Simulation summary

- C₂H₆* dissociation to 2 CH₃* on Ru(0001): rev-vdW-DF2 C-C distance in the transition state (breaking bond) 1.86 Å, magnitude of the transition state's imaginary frequency (rigid slab) 659 cm-1, net Bader charge on the adsorbate in the transition state -0.13 e, zero-point correction to the forward barrier -0.19 eV
- CH₃C(C)CH(ads) → CH₃CC(ads) + CH(ads) on Ni(111): rev-vdW-DF2 C-C distance in the transition state (breaking bond) 2.04 Å, magnitude of the transition state's imaginary frequency (rigid slab) 268 cm-1, net Bader charge on the adsorbate in the transition state -0.86 e, zero-point correction to the forward barrier -0.07 eV